In<sub>2</sub>AlP<sub>3</sub> (space group P3m1)
functional: LDA
calculated bandgap energy: 1.17 eV